| formula | symmetry | system | theory | remark | result |
|---|---|---|---|---|---|
| WMoN2 | #44 | biaxial ε∥ = -0.8%, (010) plane | PBEsol | - | electronic density of states near the Fermi level (within about 0.2 eV) 0.422 states/eV per atom; total energy per atom referenced to zero strain 3.133 meV/atom; average in-plane stress (tensile positive) -6.137 GPa |
| CdSnP2 | #160 | ε_[1-100] = -2.4%, uniaxial | LDA | - | electronic density of states near the Fermi level (within about 0.2 eV) 0.137 states/eV per atom; total energy per atom referenced to zero strain 2.073 meV/atom; uniaxial stress σ (positive in tension) -1.177 GPa |
| ScBN2 | #12 | (001) plane strained biaxially by +2.4%, remaining dimensions unchanged | LDA | - | electronic density of states near the Fermi level (within about 0.2 eV) 0.115 states/eV per atom |
| ScTaMo2 | #10 | biaxial ε∥ = -1%, (001) plane | PBE | - | electronic density of states near the Fermi level (within about 0.2 eV) 0.930 states/eV per atom; mean magnitude of the group velocity on the Fermi surface 4.237 10⁵ m/s; total energy per atom referenced to zero strain 3.012 meV/atom; average in-plane stress (tensile positive) -2.720 GPa |
| AuAg2Pd2 | Aea2 | - | r2SCAN | - | electronic density of states near the Fermi level (within about 0.2 eV) 0.407 states/eV per atom |
| Ti3SSe5 | - | two-dimensional crystal | LDA | - | electronic density of states near the Fermi level (within about 0.2 eV) 0.292 states/eV per atom |
| Fe7Co | #10 | biaxial ε∥ = -0.8%, (100) plane | PBE | - | electronic density of states near the Fermi level (within about 0.2 eV) 0.816 states/eV per atom; spin polarisation near the Fermi level 29.81 %; largest atomic spin magnetic moment 2.444 μB; total energy per atom referenced to zero strain 1.748 meV/atom; average in-plane stress (tensile positive) -2.708 GPa |
| Ga3PAsSb | #156 | (0001) plane strained biaxially by +1.5%, remaining dimensions unchanged | PBEsol | - | electronic density of states near the Fermi level (within about 0.2 eV) 0.035 states/eV per atom; total energy per atom referenced to zero strain 4.780 meV/atom; average in-plane stress (tensile positive) 2.236 GPa |
| TeSe3 | #123 | ε_[001] = -0.8%, uniaxial | PBEsol | doubtful | electronic density of states near the Fermi level (within about 0.2 eV) 0.496 states/eV per atom |
| RbGaCuAs2 | P-4m2 | at 6 GPa | WC | doubtful | electronic density of states near the Fermi level (within about 0.2 eV) 0.195 states/eV per atom |
| BiI | #225 | - | PBE+D3(BJ) | - | electronic density of states near the Fermi level (within about 0.2 eV) 0.839 states/eV per atom; mean magnitude of the group velocity on the Fermi surface 10.41 10⁵ m/s; total-energy difference E − E_C2/m 541.9 meV/atom |
| Ag2FBr | #38 | external pressure of 4 GPa | optB88-vdW | - | electronic density of states near the Fermi level (within about 0.2 eV) 0.041 states/eV per atom |
| NbC | #216 | - | PBEsol | - | electronic density of states near the Fermi level (within about 0.2 eV) 0.491 states/eV per atom; mean magnitude of the group velocity on the Fermi surface 5.411 10⁵ m/s; relative energy (rocksalt phase = 0) 667.5 meV/atom |
| B2 NiAl | #221 | - | PBEsol | - | electronic density of states near the Fermi level (within about 0.2 eV) 0.406 states/eV per atom; mean magnitude of the group velocity on the Fermi surface 7.475 10⁵ m/s |
| TiSnSe4 | - | two-dimensional crystal | PBEsol | - | electronic density of states near the Fermi level (within about 0.2 eV) 0.221 states/eV per atom |
| Ag3Al | Fm-3m | - | LAK | - | electronic density of states near the Fermi level (within about 0.2 eV) 0.275 states/eV per atom; mean magnitude of the group velocity on the Fermi surface 13.14 10⁵ m/s |